Calculated properties

Compound, Space group, System, Theory, Remark, Result
trigonal CsAlBiH, P3m1, -, TPSS, doubtful, hole effective mass (harmonic mean over directions) 0.108 m_0
rhombohedral Sr2SbBr, R-3m, -, r²SCAN, -, hole effective mass (harmonic mean over directions) 0.546 m_0
tetragonal Sc2SeSF2, P4mm, superlattice with a 1 + 1 repeat, optB86b-vdW, -, hole effective mass (harmonic mean over directions) 0.490 m_0
orthorhombic CsScCdS3, Cmcm, -, r²SCAN, doubtful: two programs disagree under PBEsol, hole effective mass (harmonic mean over directions) 0.649 m_0
monoclinic MgMnW2O8, P2, superlattice with a 1 + 1 repeat, GGA-PBEsol, not the ground state; doubtful, hole effective mass (harmonic mean over directions) 2.041 m_0
Na2RhSbSe4, P21/m, 2 + 2 superlattice, BEEF-vdW, doubtful: the gap is so narrow that the bands may be inverted, hole effective mass (harmonic mean over directions) 0.949 m_0
beta-CuCNS, R3m, -, r²SCAN, -, hole effective mass (harmonic mean over directions) 0.702 m_0
LiHg2InS4, I-4, -, GGA-PBEsol, -, hole effective mass (harmonic mean over directions) 0.343 m_0
orthorhombic ordered RbSr0.5Ca0.5As0.5P0.5, Pmm2, superlattice with a 1 + 1 repeat, SCAN, -, hole effective mass (harmonic mean over directions) 1.037 m_0
WMoAsPBr2, P3m1, 1 + 1 superlattice, r²SCAN+D3(BJ), -, hole effective mass (harmonic mean over directions) 6.345 m_0
orthorhombic ordered Si0.5Ge0.5O2, P222_1, superlattice with a 4 + 4 repeat, GGA-PBEsol, -, hole effective mass (harmonic mean over directions) 5.302 m_0
orthorhombic CaMgSn2O6, Amm2, superlattice with a 1 + 1 repeat, r²SCAN, doubtful, hole effective mass (harmonic mean over directions) 2.567 m_0
monoclinic ordered Si0.5Ge0.5SSe, C2/m, superlattice with a 1 + 1 repeat, LDA, -, hole effective mass (harmonic mean over directions) 1.431 m_0
monoclinic Mg2Cd2Hg2S4TeSe, Cm, superlattice with a 1 + 1 repeat, r²SCAN, -, hole effective mass (harmonic mean over directions) 0.327 m_0
hexagonal ordered RbZnAs0.5P0.5, P-6m2, superlattice with a 1 + 1 repeat, rMS-RPBEl, -, hole effective mass (harmonic mean over directions) 0.119 m_0
cubic Sr2CuBi, Fm-3m, -, mBJ, doubtful: the gap is so narrow that the bands may be inverted, hole effective mass (harmonic mean over directions) 0.110 m_0
tetragonal MgSiAsP, P-4, superlattice with a 2 + 2 repeat, PBEsol+D3(BJ), -, hole effective mass (harmonic mean over directions) 0.288 m_0
rhombohedral ordered Mg0.5Zn0.5CN2, R-3m, superlattice with a 2 + 2 repeat, GGA-PBEsol, -, hole effective mass (harmonic mean over directions) 1.617 m_0
monoclinic ordered PbMgSnTe1.5Se1.5, Pm, superlattice with a 1 + 1 repeat, rMS-RPBEl, doubtful: the gap is so narrow that the bands may be inverted, hole effective mass (harmonic mean over directions) 0.379 m_0
Bi2TaVO8, I-4m2, 1 + 1 superlattice, r²SCAN, -, hole effective mass (harmonic mean over directions) 0.782 m_0
tetragonal Rb2CuAuC4, P4/mmm, superlattice with a 1 + 1 repeat, TASK, doubtful, hole effective mass (harmonic mean over directions) 0.844 m_0
trigonal ordered Zn0.5Cd0.5CN2, P-3m1, superlattice with a 3 + 3 repeat, r²SCAN, doubtful, hole effective mass (harmonic mean over directions) 0.740 m_0
monoclinic ordered RbAlAs0.5P0.5, P2/c, superlattice with a 2 + 2 repeat, GGA-PBEsol, -, hole effective mass (harmonic mean over directions) 0.442 m_0
rhombohedral CsScO2, R-3m, -, GGA-PBEsol, -, hole effective mass (harmonic mean over directions) 0.972 m_0; GH 57.82 GPa; Hill Young's modulus EH 146.1 GPa; elastic tensor component C11 222.7 GPa; elastic tensor component C12 67.74 GPa; elastic tensor component C13 35.04 GPa
Sc2AlGaN4, Pm, 3 + 3 superlattice, r²SCAN, doubtful, hole effective mass (harmonic mean over directions) 1.837 m_0
orthorhombic ordered Sn0.5Ge0.5S, Pmc2_1, superlattice with a 1 + 1 repeat, r²SCAN+rVV10, -, hole effective mass (harmonic mean over directions) 0.562 m_0
orthorhombic MgAsP, C222, superlattice with a 2 + 2 repeat, r²SCAN, -, hole effective mass (harmonic mean over directions) 0.342 m_0; GH 22.73 GPa; Hill Young's modulus EH 58.64 GPa; Poisson's ratio (Voigt–Reuss–Hill average) 0.290; isotropic aggregate VP 4.928 km s⁻¹; S-wave velocity of the polycrystalline material 2.680 km s⁻¹
cubic BAs, F-43m, -, MGGAC, -, hole effective mass (harmonic mean over directions) 0.241 m_0; median of the energy distribution of optical transitions 6.517 eV
hexagonal LaAuO2, P6_3/mmc, -, GGA-PBEsol, doubtful, hole effective mass (harmonic mean over directions) 1.382 m_0
SrAsH, R3m, -, PBEsol+D3(BJ), -, hole effective mass (harmonic mean over directions) 0.219 m_0; GH 24.71 GPa; Hill Young's modulus EH 62.10 GPa; elastic tensor component C11 77.52 GPa; elastic tensor component C12 27.07 GPa; elastic tensor component C13 28.00 GPa
CdHgMg4S2Te3Se, Cm, 2 + 2 superlattice, TASK, -, hole effective mass (harmonic mean over directions) 0.418 m_0
orthorhombic ordered Sr0.5Ca0.5GeO3, Pmma, superlattice with a 2 + 2 repeat, GGA-PBEsol, doubtful, hole effective mass (harmonic mean over directions) 0.922 m_0